Relaxed structures from a DFT study of La on Al's site in Al8SbAs7 (F-43m)

They can include metastable forms and reference structures, such as a clean host or a free molecule. Learned potentials proposed many of the starting structures, and made any amorphous part.

A periodic cell (Al31As28LaSb4), relaxed in r2SCAN with forces of up to 0.23 eV/Å left:
64
Lattice="0 11.485 0 -11.485 0 0 0 0 11.485" pbc="T T T"
Sb -11.273 0.214 0.18
Al -7.137 4.349 1.323
Al -4.35 1.387 1.391
Al -1.558 4.352 1.4
Al -10.098 7.136 1.391
Al -7.134 9.928 1.401
Al -4.184 7.302 1.482
Al -1.399 10.087 1.451
La -9.44 2.047 2.071
As -5.825 2.817 2.811
As -8.669 5.661 2.811
As -0.02 8.575 2.847
As -2.91 11.466 2.847
As -2.947 5.748 2.864
As -5.737 8.54 2.865
As -0.369 3.072 3.077
As -8.416 11.117 3.076
Al -1.54 7.226 4.225
Al -4.259 9.947 4.225
Al -7.137 1.342 4.346
Al -10.144 4.349 4.346
Al -4.379 4.271 4.275
Al -7.215 7.107 4.275
Al -1.562 1.402 4.36
Al -10.084 9.923 4.36
As -8.673 2.813 5.662
As -5.78 5.707 5.708
As -2.889 8.596 5.744
As -0.041 11.445 5.704
As -2.957 2.858 5.751
Sb -0.068 5.844 5.841
As -8.627 8.529 5.751
Sb -5.642 11.418 5.841
Al -10.098 1.388 7.14
Al -7.213 4.273 7.112
Al -4.341 7.145 7.143
Al -1.546 4.224 7.214
Al -7.262 9.94 7.214
Al -1.449 10.037 7.182
Al -4.192 1.479 7.307
Al -10.008 7.295 7.307
As -5.743 2.863 8.544
As -8.623 5.743 8.543
As -0.027 2.853 8.565
As -2.888 5.748 8.591
As -5.738 8.597 8.591
As -8.633 11.459 8.565
As -0.015 8.676 8.674
As -2.811 11.471 8.674
Al -7.138 1.4 9.932
Al -4.263 4.226 9.939
Al -10.086 4.348 9.931
Al -7.26 7.222 9.939
Al -1.45 7.18 10.041
Al -4.307 10.036 10.04
Al -1.412 1.466 10.073
Al -10.02 10.074 10.073
As -8.426 3.061 11.125
As -0.042 5.702 11.445
Sb -5.637 5.849 11.407
As -5.784 11.444 11.445
As -2.92 2.847 11.46
As -8.639 8.566 11.46
As -2.808 8.679 11.472

A periodic cell (Al31As28LaSb4, charge +2), relaxed in r2SCAN:
64
Lattice="0 11.485 0 -11.485 0 0 0 0 11.485" pbc="T T T"
As -5.728 0.026 0.011
As -8.741 2.766 0.027
Sb -5.718 5.643 0.005
As -11.442 5.756 0.002
As -8.488 8.556 0.004
As -2.691 2.822 0.082
Al -4.286 1.443 1.431
Al -7.295 4.157 1.443
Al -10.014 7.187 1.413
Al -7.188 10.116 1.449
La -11.017 1.473 1.482
Al -1.477 4.517 1.503
Al -4.349 7.252 1.492
Al -1.513 9.869 1.471
As -8.729 0.035 2.772
As -2.719 0.081 2.82
As -5.741 2.86 2.845
As -8.517 5.803 2.827
As -2.973 5.827 2.906
As -11.436 8.615 2.86
As -5.731 8.697 2.865
As -0.231 3.402 3.403
Al -7.281 1.454 4.152
Al -1.501 7.28 4.22
Al -4.151 10.022 4.206
Al -4.367 4.319 4.314
Al -7.111 7.221 4.305
Al -10.002 10.073 4.289
Al -9.725 4.397 4.373
Al -1.495 1.502 4.506
Sb -5.718 0.011 5.637
As -11.449 0.019 5.741
As -8.595 8.618 5.71
As -2.846 8.631 5.74
As -8.511 2.855 5.777
As -2.979 2.908 5.818
As -5.735 5.767 5.756
Sb -0.042 5.765 5.755
Al -1.432 10.084 7.137
Al -10.012 1.437 7.159
Al -7.107 4.314 7.216
Al -9.898 7.227 7.216
Al -4.281 7.176 7.17
Al -7.151 9.972 7.16
Al -4.35 1.491 7.253
Al -1.506 4.227 7.267
As -8.492 0.026 8.529
As -11.431 2.876 8.594
As -8.592 5.723 8.607
As -2.846 5.746 8.623
As -5.709 8.604 8.595
As -0.025 8.575 8.56
As -2.931 11.467 8.565
As -5.729 2.876 8.691
Al -9.661 9.812 9.789
Al -1.489 1.474 9.86
Al -4.146 4.206 10.024
Al -7.149 7.167 9.966
Al -7.193 1.459 10.104
Al -9.997 4.295 10.064
Al -1.431 7.146 10.072
Al -4.34 10.056 10.052
Sb -0.177 10.91 10.915
As -2.935 8.565 11.457

A periodic cell (Al31As28LaSb4, charge +1, atomic moments summing to 0.6 μB), relaxed in r2SCAN:
64
Lattice="0 11.485 0 -11.485 0 0 0 0 11.485" pbc="T T T"
Sb -11.294 0.192 0.205
Al -7.195 4.291 1.346
Al -1.56 4.389 1.336
Al -7.097 9.925 1.336
Al -4.334 1.398 1.383
Al -10.089 7.152 1.383
Al -1.427 10.059 1.443
Al -4.208 7.278 1.459
La -9.586 1.9 2.154
As -5.799 2.828 2.804
As -8.658 5.687 2.804
As -0.018 8.581 2.833
As -2.905 11.468 2.832
As -2.937 5.756 2.863
As -5.73 8.55 2.863
As -0.422 3.194 3.12
As -8.293 11.064 3.12
Al -1.529 7.237 4.219
Al -4.249 9.957 4.219
Al -7.098 1.394 4.335
Al -1.566 1.399 4.345
Al -4.369 4.28 4.273
Al -10.091 4.388 4.335
Al -7.206 7.117 4.273
Al -10.087 9.92 4.345
As -8.668 2.818 5.649
As -5.77 5.716 5.704
As -2.88 8.606 5.74
As -0.018 11.468 5.681
As -2.953 2.862 5.752
Sb -0.082 5.831 5.846
As -8.624 8.534 5.752
Sb -5.654 11.404 5.846
Al -10.088 1.398 7.141
Al -7.203 4.283 7.112
Al -4.334 7.152 7.142
Al -1.548 4.213 7.238
Al -7.273 9.938 7.237
Al -1.436 10.05 7.162
Al -4.206 1.48 7.308
Al -10.007 7.28 7.308
As -0.013 2.847 8.576
As -5.757 2.868 8.556
As -8.619 5.729 8.556
As -2.891 5.752 8.595
As -5.735 8.595 8.595
As -8.639 11.473 8.575
As -0.011 8.682 8.657
As -2.804 11.476 8.658
Al -4.268 4.232 9.94
Al -7.254 7.218 9.94
Al -7.16 1.415 9.958
Al -10.071 4.327 9.958
Al -1.449 7.193 10.027
Al -4.294 10.037 10.027
Al -1.404 1.459 10.06
Al -10.028 10.082 10.06
As -8.525 2.961 11.235
As -2.904 2.849 11.444
As -0.024 5.731 11.425
Sb -5.682 5.804 11.431
As -8.638 8.582 11.444
As -5.755 11.463 11.425
As -2.828 8.658 11.468

A periodic cell (Al31As28LaSb4), relaxed in r2SCAN with forces of up to 0.11 eV/Å left:
64
Lattice="0 11.485 0 -11.485 0 0 0 0 11.485" pbc="T T T"
Sb -11.48 0.004 0.002
As -5.738 0.07 0.024
As -11.414 5.745 0.024
As -2.822 2.803 0.079
As -8.681 8.662 0.079
Al -7.197 4.287 1.416
Al -1.396 4.322 1.431
Al -7.162 10.088 1.43
Al -4.295 1.394 1.47
Al -9.97 1.514 1.466
Al -10.089 7.189 1.471
Al -4.217 7.266 1.463
Al -1.489 9.995 1.505
As -5.732 2.86 2.791
As -8.624 5.752 2.791
As -2.849 5.761 2.841
As -5.724 8.635 2.841
As -8.618 0.008 2.858
As -11.476 2.866 2.858
As -0.031 8.607 2.901
As -2.877 11.453 2.902
Al -7.225 1.505 4.204
Al -9.979 4.259 4.204
Al -4.291 4.263 4.195
Al -7.221 7.193 4.195
Al -1.422 1.411 4.295
Al -1.553 7.27 4.306
Al -4.214 9.93 4.306
Al -10.073 10.062 4.294
As -5.956 5.528 5.404
Sb -5.717 0.033 5.708
As -8.681 2.803 5.699
As -2.841 2.898 5.697
Sb -11.45 5.767 5.708
As -8.586 8.643 5.697
As -0.029 11.454 5.74
As -2.969 8.515 5.85
Al -7.248 4.236 7.049
Al -1.483 10.001 7.137
Al -10.09 1.394 7.154
Al -4.214 1.52 7.2
Al -1.365 4.18 7.194
Al -9.963 7.27 7.2
Al -7.304 10.118 7.194
La -4.762 6.721 7.664
As -2.848 0.027 8.591
As -8.642 0.079 8.607
As -11.405 2.842 8.607
As -5.695 2.941 8.564
As -8.543 5.789 8.564
As -11.457 8.636 8.591
As -2.501 5.516 8.828
As -5.967 8.982 8.827
Al -7.143 1.482 10.021
Al -1.461 1.502 9.978
Al -10.002 4.341 10.021
Al -9.982 10.023 9.978
Al -4.118 4.168 10.059
Al -1.309 7.195 10.104
Al -7.315 7.366 10.059
Al -4.289 10.174 10.104
As -8.586 2.898 11.445
Sb -5.685 5.799 11.383
As -2.844 8.64 11.44

A periodic cell (Al31As28LaSb4, charge +2), relaxed in r2SCAN with forces of up to 0.13 eV/Å left:
64
Lattice="0 11.485 0 -11.485 0 0 0 0 11.485" pbc="T T T"
As -5.77 0.082 0.034
As -11.414 5.73 0.04
As -2.81 2.773 0.112
As -8.717 8.687 0.104
Al -9.978 1.525 1.448
Al -7.216 4.285 1.4
Al -1.399 4.321 1.445
Al -7.178 10.101 1.443
Al -4.319 1.393 1.509
Al -10.1 7.186 1.507
Al -4.229 7.272 1.45
Al -1.519 9.982 1.454
As -5.745 2.914 2.807
As -8.587 5.754 2.807
As -2.875 5.761 2.831
As -5.742 8.623 2.832
As -8.636 0.027 2.855
As -11.475 2.863 2.858
As -0.073 8.618 2.884
As -2.884 11.424 2.888
Al -7.245 1.543 4.175
Al -9.959 4.254 4.177
Al -4.322 4.319 4.238
Al -7.188 7.181 4.239
Al -1.43 1.396 4.26
Al -1.574 7.261 4.286
Al -4.242 9.92 4.289
Al -10.106 10.076 4.257
As -2.877 2.859 5.646
As -5.821 5.684 5.598
As -8.646 8.629 5.644
Sb -5.736 0.058 5.676
As -8.641 2.859 5.713
Sb -11.443 5.763 5.679
As -0.028 11.475 5.718
As -2.955 8.543 5.864
Al -10.077 1.422 7.102
Al -1.367 4.121 7.066
Al -7.207 4.299 7.078
Al -1.463 10.038 7.133
Al -7.381 10.137 7.064
Al -4.241 1.526 7.186
Al -9.975 7.262 7.185
La -4.577 6.906 7.92
As -2.873 0.034 8.572
As -8.658 0.087 8.621
As -11.412 2.841 8.622
As -5.716 2.92 8.569
As -8.582 5.785 8.569
As -11.467 8.627 8.572
As -2.402 5.314 8.887
As -6.168 9.086 8.861
Al -7.156 1.488 10.023
Al -1.486 1.495 9.954
Al -10.013 4.346 10.024
Al -10.002 10.011 9.953
Al -4.168 4.089 10.068
Al -1.292 7.185 10.088
Al -7.4 7.337 10.055
Al -4.318 10.203 10.081
As -8.599 2.902 11.437
Sb -5.695 5.808 11.373
As -2.884 8.617 11.369
Sb -0.003 0.008 11.48

A periodic cell (Al31As28LaSb4, charge +1, atomic moments summing to 0.6 μB), relaxed in r2SCAN with forces of up to 0.16 eV/Å left:
64
Lattice="0 11.485 0 -11.485 0 0 0 0 11.485" pbc="T T T"
As -5.759 0.084 0.031
As -11.416 5.74 0.032
As -2.821 2.787 0.099
As -8.709 8.678 0.097
Al -7.214 4.288 1.398
Al -1.401 4.323 1.437
Al -7.177 10.1 1.436
Al -4.311 1.397 1.498
Al -9.983 1.519 1.453
Al -10.101 7.189 1.497
Al -4.231 7.27 1.452
Al -1.506 9.994 1.467
As -5.749 2.897 2.797
As -8.604 5.752 2.798
As -2.869 5.763 2.829
As -5.738 8.632 2.829
As -8.634 0.023 2.854
As -11.478 2.866 2.854
As -0.067 8.617 2.892
As -2.883 11.432 2.893
Al -7.242 1.53 4.188
Al -9.971 4.259 4.188
Al -4.312 4.294 4.215
Al -7.207 7.191 4.216
Al -1.429 1.404 4.268
Al -1.569 7.261 4.296
Al -4.24 9.93 4.298
Al -10.096 10.073 4.268
As -5.875 5.626 5.52
Sb -5.736 0.051 5.683
As -8.661 2.839 5.703
As -2.865 2.874 5.665
Sb -11.449 5.765 5.684
As -8.627 8.637 5.665
As -0.032 11.469 5.723
As -2.959 8.54 5.859
Al -10.086 1.413 7.125
Al -1.365 4.144 7.111
Al -7.228 4.273 7.07
Al -1.47 10.032 7.143
Al -7.355 10.135 7.112
Al -4.237 1.522 7.189
Al -9.979 7.264 7.189
La -4.657 6.832 7.827
As -2.866 0.041 8.583
As -8.656 0.084 8.607
As -11.415 2.843 8.608
As -5.709 2.93 8.567
As -8.572 5.79 8.566
As -11.46 8.635 8.582
As -2.435 5.389 8.874
As -6.101 9.056 8.863
Al -7.157 1.484 10.018
Al -1.473 1.501 9.971
Al -10.016 4.343 10.018
Al -9.997 10.025 9.97
Al -4.156 4.121 10.071
Al -1.301 7.197 10.096
Al -7.376 7.345 10.065
Al -4.305 10.198 10.093
As -8.601 2.899 11.436
Sb -5.696 5.806 11.371
As -2.871 8.63 11.397
Sb -0.003 0.009 11.479

A periodic cell (Al63As56LaSb8, charge +1, atomic moments summing to 0.6 μB), relaxed in r2SCAN with forces of up to 0.18 eV/Å left:
128
Lattice="-11.485 0 11.485 0 11.485 11.485 -11.485 11.485 0" pbc="T T T"
Sb -0.003 0.011 0.01
As -2.871 2.856 0.033
Sb -5.743 5.735 0.014
As -8.662 8.624 0.073
As -2.857 0.06 2.827
As -11.429 8.625 2.839
As -5.739 2.858 2.89
As -0.008 2.877 2.88
As -8.608 5.736 2.883
As -2.877 5.73 2.887
As -5.75 8.608 2.89
As -8.609 11.483 2.889
Al -4.315 4.302 4.326
Al -7.174 7.163 4.326
Al -10.039 10.055 4.324
Al -12.91 12.923 4.321
As -14.065 8.856 5.496
As -8.614 8.605 5.75
As -11.436 11.529 5.744
As -8.604 2.859 5.758
Sb -11.483 5.731 5.752
As -5.744 5.733 5.756
As -2.871 8.606 5.769
Sb -17.218 11.447 5.77
Sb -5.743 11.48 5.76
As -14.361 14.345 5.752
As -8.641 14.326 5.761
Sb -11.488 17.222 5.759
Al -7.175 4.304 7.187
Al -4.313 7.162 7.188
Al -12.831 10.121 7.178
Al -10.045 12.916 7.196
Al -9.99 7.227 7.251
Al -7.238 9.972 7.254
Al -15.733 12.967 7.258
Al -12.981 15.713 7.255
As -8.679 0.072 8.649
As -11.468 2.862 8.633
As -8.614 5.73 8.627
As -11.491 8.608 8.628
As -5.734 8.603 8.63
As -14.359 11.46 8.629
As -8.612 11.482 8.629
As -2.871 11.472 8.627
As -17.233 14.35 8.628
As -11.479 14.345 8.632
As -5.748 14.346 8.625
As -14.356 17.224 8.629
As -8.617 17.212 8.625
As -11.495 20.093 8.627
As -14.234 5.616 8.752
As -17.506 8.875 8.939
Al -7.239 7.227 10.005
Al -9.986 9.975 10.005
Al -12.979 12.967 10.006
Al -15.73 15.715 10.008
Al -10.056 4.314 10.07
Al -12.889 7.155 10.098
Al -4.312 10.049 10.067
Al -18.664 12.931 10.08
Al -7.175 12.905 10.066
Al -10.055 15.782 10.069
Al -12.913 18.646 10.069
Al -15.806 10.129 10.161
As -8.619 2.881 11.499
As -11.474 5.738 11.517
As -14.36 8.608 11.496
As -8.61 8.608 11.508
Sb -11.482 11.478 11.502
As -5.745 11.477 11.496
As -14.349 14.346 11.506
As -8.613 14.343 11.493
Sb -17.226 17.223 11.502
As -11.479 17.215 11.495
As -14.356 20.09 11.489
As -17.242 11.535 11.553
Al -12.921 4.312 12.93
Al -10.068 7.178 12.921
Al -7.171 10.048 12.93
Al -18.659 10.055 12.946
Al -15.787 12.923 12.943
Al -4.324 12.925 12.909
Al -12.905 15.784 12.923
Al -10.054 18.636 12.933
Al -15.737 7.23 12.998
Al -12.98 9.979 13
Al -21.473 12.977 12.999
Al -9.986 12.968 12.998
Al -18.725 15.725 13.001
Al -7.238 15.711 12.995
Al -15.726 18.71 12.995
Al -12.979 21.462 12.984
As -8.655 5.748 14.337
As -17.223 14.328 14.348
As -11.48 8.608 14.376
As -14.355 11.486 14.374
As -8.611 11.464 14.373
As -11.488 14.345 14.371
As -14.35 17.206 14.363
As -17.228 20.087 14.374
Al -12.984 7.229 15.747
Al -15.729 9.976 15.75
Al -7.231 12.954 15.75
Al -21.477 15.72 15.745
Al -9.982 15.714 15.743
Al -12.897 18.704 15.658
Al -15.702 21.528 15.661
Al -10.054 10.046 15.814
Al -12.912 12.905 15.811
Al -18.72 12.974 15.75
Al -15.799 15.741 15.764
Al -18.708 18.627 15.763
As -17.407 17.019 17.06
As -11.481 11.48 17.241
As -14.352 14.35 17.232
As -20.091 20.091 17.245
La -15.88 18.857 18.621
Al -12.914 10.053 18.67
Al -10.075 12.938 18.661
Al -15.727 12.971 18.733
Al -18.706 15.738 18.663
Al -12.958 15.695 18.745
Al -21.478 18.715 18.74
Al -18.815 21.54 18.775
Al -12.988 12.979 21.481
Al -15.726 15.686 21.512
Al -21.485 21.462 21.49
Al -18.815 18.703 21.576

A periodic cell (Al63As56LaSb8), relaxed in r2SCAN with forces of up to 0.11 eV/Å left:
128
Lattice="-11.485 0 11.485 0 11.485 11.485 -11.485 11.485 0" pbc="T T T"
Sb -0.001 0 0.001
As -2.866 2.835 0.044
As -8.661 8.622 0.054
As -2.861 0.047 2.833
As -11.441 8.623 2.836
As -5.742 2.867 2.875
As -0.004 2.872 2.875
As -8.614 5.741 2.872
As -2.876 5.736 2.873
As -5.749 8.609 2.873
As -8.614 11.482 2.875
Al -4.315 4.307 4.312
Al -7.177 7.169 4.311
Al -10.045 10.054 4.312
Al -12.915 12.925 4.312
As -14.13 8.83 5.525
As -8.612 2.867 5.746
As -2.876 2.868 5.741
As -5.743 5.741 5.743
Sb -0.007 5.742 5.748
As -8.615 8.609 5.739
As -11.447 11.523 5.735
Sb -5.742 11.477 5.745
As -8.643 14.326 5.748
As -2.873 8.611 5.751
Al -7.174 4.308 7.172
Al -9.993 7.232 7.237
Al -4.313 7.171 7.177
Al -7.239 9.985 7.24
Al -12.853 10.114 7.161
Al -10.05 12.917 7.184
Al -15.737 12.972 7.238
Al -12.984 15.729 7.242
As -8.662 0.055 8.629
As -11.445 2.836 8.626
As -5.749 2.867 8.613
As -8.614 5.734 8.613
As -2.873 5.746 8.617
As -11.496 8.609 8.613
As -5.738 8.61 8.617
As -0.007 8.612 8.616
As -14.36 11.469 8.616
As -8.615 11.484 8.618
As -2.871 11.476 8.617
As -11.484 14.352 8.617
As -5.748 14.353 8.617
As -8.616 17.221 8.62
As -14.153 5.54 8.816
As -17.464 8.85 8.857
Al -7.238 7.233 9.992
Al -9.992 9.985 9.992
Al -12.98 12.974 9.994
Al -15.733 15.728 9.991
Al -10.047 4.309 10.059
Al -12.861 7.155 10.113
Al -15.815 10.12 10.127
Al -4.313 10.051 10.057
Al -18.663 12.927 10.061
Al -7.176 12.91 10.055
Al -10.059 15.789 10.055
Al -12.916 18.656 10.057
As -8.616 2.872 11.487
As -11.452 5.731 11.525
As -14.36 8.611 11.477
As -8.613 8.612 11.491
As -2.873 8.61 11.482
As -17.241 11.528 11.534
Sb -11.487 11.478 11.489
As -5.747 11.481 11.487
As -14.355 14.352 11.49
As -8.614 14.352 11.48
Sb -17.227 17.225 11.485
As -11.486 17.222 11.486
Al -12.917 4.307 12.928
Al -10.052 7.178 12.921
Al -7.174 10.049 12.917
Al -18.664 10.053 12.929
Al -15.791 12.923 12.926
Al -4.32 12.916 12.917
Al -12.915 15.79 12.913
Al -10.058 18.649 12.922
Al -15.737 7.234 12.978
Al -12.982 9.985 12.983
Al -21.478 12.977 12.983
Al -9.991 12.975 12.98
Al -18.722 15.732 12.979
Al -7.237 15.729 12.98
Al -15.733 18.717 12.98
Al -12.979 21.475 12.976
As -8.646 5.739 14.331
As -17.23 14.326 14.334
As -11.482 8.611 14.359
As -14.355 11.487 14.358
As -8.614 11.474 14.358
As -11.491 14.352 14.357
As -14.354 17.218 14.357
As -17.23 20.095 14.362
Al -12.983 7.235 15.735
Al -15.732 9.986 15.733
Al -18.723 12.972 15.739
Al -7.235 12.97 15.737
Al -21.483 15.731 15.74
Al -15.805 15.743 15.749
Al -9.99 15.728 15.734
Al -18.711 18.643 15.747
Al -12.914 18.727 15.666
Al -15.717 21.537 15.666
Al -10.056 10.049 15.797
Al -12.916 12.91 15.796
As -17.418 17.031 17.04
As -11.486 11.481 17.226
As -14.356 14.352 17.224
Sb -11.493 17.223 17.229
As -20.098 20.096 17.228
Sb -17.228 22.949 17.234
Al -12.917 10.051 18.66
Al -10.06 12.921 18.652
Al -15.734 12.973 18.723
Al -18.711 15.743 18.654
Al -12.923 15.668 18.734
Al -21.48 18.719 18.725
La -15.797 18.701 18.69
Al -18.802 21.543 18.743
Al -12.98 12.974 21.479
Al -15.722 15.67 21.533
Al -18.798 18.733 21.548
Al -21.482 21.476 21.48
Sb -17.23 17.226 22.961

A periodic cell (Al31As28LaSb4, charge +1, net moment 1 μB), relaxed in HSE06:
64
Lattice="0 11.485 0 -11.485 0 0 0 0 11.485" pbc="T T T"
As -5.759 0.074 0.026
As -11.426 5.741 0.027
As -2.83 2.798 0.089
As -8.7 8.669 0.088
Al -7.211 4.289 1.4
Al -1.411 4.327 1.439
Al -7.173 10.09 1.438
Al -4.314 1.402 1.49
Al -9.982 1.518 1.461
Al -10.097 7.187 1.49
Al -4.236 7.265 1.46
Al -1.507 9.993 1.469
As -5.749 2.896 2.801
As -8.604 5.751 2.802
As -2.869 5.765 2.841
As -5.736 8.631 2.841
As -8.63 0.016 2.853
As 0.001 2.87 2.853
As -0.059 8.616 2.886
As -2.884 11.441 2.887
Al -7.243 1.526 4.194
Al -9.974 4.257 4.195
Al -4.315 4.298 4.223
Al -7.203 7.187 4.223
Al -1.431 1.408 4.27
Al -1.566 7.27 4.294
Al -4.231 9.934 4.295
Al -10.093 10.069 4.27
As -5.853 5.649 5.543
Sb -5.728 0.049 5.684
As -8.658 2.842 5.71
As -2.873 2.87 5.668
Sb -11.451 5.773 5.684
As -8.631 8.628 5.668
As -0.03 11.47 5.723
As -2.964 8.535 5.852
Al -10.085 1.415 7.125
Al -1.361 4.137 7.105
Al -7.217 4.284 7.067
Al -1.473 10.027 7.125
Al -7.362 10.138 7.106
Al -4.238 1.52 7.199
Al -9.98 7.262 7.199
La -4.619 6.872 7.823
As -2.861 0.029 8.575
As -8.656 0.085 8.613
As -11.416 2.844 8.614
As -5.722 2.926 8.562
As -8.574 5.778 8.563
As -11.471 8.64 8.575
As -2.434 5.381 8.873
As -6.11 9.058 8.862
Al -7.156 1.484 10.021
Al -1.485 1.503 9.968
Al -10.016 4.345 10.021
Al -9.996 10.015 9.968
Al -4.176 4.125 10.058
Al -1.307 7.205 10.094
Al -7.372 7.326 10.055
Al -4.298 10.191 10.091
As -8.603 2.898 11.438
Sb -5.693 5.807 11.366
As -2.877 8.624 11.406
Sb -0.002 0.013 11.474

A periodic cell (Al31As28LaSb4), relaxed in HSE06:
64
Lattice="0 11.485 0 -11.485 0 0 0 0 11.485" pbc="T T T"
Sb -11.476 0.007 0
As -5.741 0.071 0.022
As -11.413 5.743 0.022
As -2.83 2.802 0.078
As -8.682 8.654 0.078
Al -7.196 4.288 1.414
Al -1.398 4.32 1.426
Al -7.164 10.086 1.426
Al -4.297 1.393 1.474
Al -9.973 1.511 1.468
Al -10.091 7.187 1.474
Al -4.224 7.26 1.462
Al -1.484 9.999 1.498
As -5.735 2.862 2.792
As -8.622 5.749 2.792
As -2.849 5.757 2.839
As -5.727 8.635 2.839
As -8.617 0.006 2.858
As -11.478 2.867 2.858
As -0.031 8.611 2.902
As -2.872 11.453 2.902
Al -7.225 1.506 4.208
Al -9.978 4.259 4.208
Al -4.287 4.258 4.196
Al -7.226 7.197 4.196
Al -1.422 1.416 4.294
Al -1.546 7.265 4.299
Al -4.219 9.938 4.299
Al -10.068 10.062 4.294
As -5.957 5.527 5.407
Sb -5.718 0.034 5.707
As -8.681 2.803 5.705
As -2.846 2.893 5.702
Sb -11.45 5.766 5.707
As -8.591 8.638 5.702
As -0.031 11.453 5.737
As -2.962 8.522 5.841
Al -7.245 4.239 7.061
Al -1.478 10.006 7.141
Al -10.092 1.392 7.157
Al -4.222 1.518 7.205
Al -1.364 4.177 7.191
Al -9.966 7.262 7.205
Al -7.306 10.12 7.191
La -4.731 6.753 7.633
As -2.848 0.027 8.592
As -8.639 0.079 8.61
As -11.404 2.845 8.61
As -5.698 2.942 8.566
As -8.542 5.785 8.566
As -11.457 8.636 8.592
As -2.502 5.516 8.829
As -5.967 8.982 8.829
Al -7.143 1.485 10.02
Al -1.462 1.504 9.981
Al -9.999 4.341 10.02
Al -9.98 10.022 9.981
Al -4.129 4.173 10.054
Al -1.31 7.199 10.11
Al -7.31 7.354 10.054
Al -4.285 10.174 10.11
As -8.589 2.895 11.448
Sb -5.688 5.796 11.382
As -2.846 8.637 11.445

A periodic cell (Al31As28LaSb4, charge +1, net moment 1 μB), relaxed in DD-RSH-CAM:
64
Lattice="0 11.485 0 -11.485 0 0 0 0 11.485" pbc="T T T"
As -5.758 0.074 0.025
As -11.425 5.742 0.026
As -2.829 2.797 0.091
As -8.701 8.67 0.089
Al -7.211 4.29 1.399
Al -1.41 4.328 1.438
Al -7.172 10.091 1.437
Al -4.314 1.4 1.491
Al -9.982 1.519 1.46
Al -10.098 7.187 1.491
Al -4.235 7.265 1.46
Al -1.507 9.993 1.469
As -5.748 2.896 2.801
As -8.604 5.752 2.801
As -2.869 5.765 2.84
As -5.735 8.632 2.84
As -8.63 0.016 2.853
As 0.001 2.87 2.853
As -0.06 8.616 2.888
As -2.885 11.439 2.889
Al -7.243 1.527 4.194
Al -9.973 4.257 4.194
Al -4.312 4.297 4.221
Al -7.204 7.189 4.221
Al -1.431 1.407 4.27
Al -1.569 7.271 4.296
Al -4.23 9.931 4.297
Al -10.094 10.069 4.27
As -5.854 5.647 5.537
Sb -5.726 0.05 5.683
As -8.658 2.842 5.711
As -2.873 2.869 5.667
Sb -11.45 5.774 5.683
As -8.631 8.628 5.667
As -0.031 11.469 5.723
As -2.97 8.529 5.859
Al -10.086 1.414 7.126
Al -1.361 4.137 7.104
Al -7.217 4.284 7.067
Al -1.475 10.026 7.126
Al -7.362 10.139 7.105
Al -4.238 1.521 7.2
Al -9.979 7.263 7.199
La -4.631 6.86 7.829
As -2.86 0.03 8.575
As -8.655 0.085 8.613
As -11.415 2.845 8.613
As -5.722 2.928 8.562
As -8.572 5.779 8.562
As -11.47 8.641 8.575
As -2.429 5.381 8.874
As -6.111 9.063 8.864
Al -7.155 1.484 10.02
Al -1.484 1.504 9.967
Al -10.016 4.346 10.02
Al -9.994 10.016 9.967
Al -4.173 4.125 10.057
Al -1.307 7.207 10.093
Al -7.371 7.328 10.054
Al -4.296 10.191 10.091
As -8.602 2.898 11.438
Sb -5.692 5.808 11.365
As -2.876 8.625 11.406
Sb -0.002 0.013 11.474

A periodic cell (Al31As28LaSb4), relaxed in DD-RSH-CAM with forces of up to 0.11 eV/Å left:
64
Lattice="0 11.485 0 -11.485 0 0 0 0 11.485" pbc="T T T"
Sb -11.474 0.01 0.001
As -5.74 0.072 0.021
As -11.412 5.744 0.021
As -2.831 2.802 0.08
As -8.682 8.653 0.08
Al -7.2 4.283 1.417
Al -1.398 4.321 1.425
Al -7.162 10.085 1.425
Al -4.295 1.39 1.476
Al -9.966 1.518 1.473
Al -10.094 7.189 1.476
Al -4.221 7.263 1.464
Al -1.489 9.995 1.501
As -5.731 2.862 2.791
As -8.621 5.753 2.791
As -2.849 5.757 2.838
As -5.727 8.635 2.839
As -8.615 0.004 2.857
As -11.48 2.869 2.857
As -0.034 8.611 2.907
As -2.873 11.45 2.907
Al -7.229 1.511 4.202
Al -9.972 4.255 4.203
Al -4.284 4.258 4.194
Al -7.226 7.2 4.194
Al -1.422 1.417 4.294
Al -1.558 7.271 4.302
Al -4.213 9.926 4.303
Al -10.067 10.062 4.294
As -5.955 5.528 5.4
Sb -5.716 0.036 5.704
As -8.681 2.802 5.709
As -2.846 2.893 5.701
Sb -11.448 5.768 5.704
As -8.591 8.638 5.7
As -0.036 11.448 5.737
As -2.977 8.507 5.86
Al -7.243 4.241 7.057
Al -1.484 10 7.14
Al -10.095 1.389 7.155
Al -4.219 1.524 7.21
Al -1.365 4.174 7.191
Al -9.96 7.264 7.21
Al -7.31 10.119 7.191
La -4.748 6.736 7.646
As -2.848 0.026 8.589
As -8.639 0.082 8.61
As -11.402 2.845 8.61
As -5.7 2.948 8.566
As -8.536 5.784 8.567
As -11.458 8.636 8.589
As -2.495 5.52 8.828
As -5.963 8.988 8.827
Al -7.141 1.486 10.018
Al -1.466 1.507 9.976
Al -9.998 4.343 10.018
Al -9.977 10.018 9.976
Al -4.123 4.172 10.05
Al -1.308 7.202 10.11
Al -7.312 7.361 10.05
Al -4.282 10.176 10.11
As -8.589 2.895 11.443
Sb -5.688 5.796 11.38
As -2.847 8.637 11.443
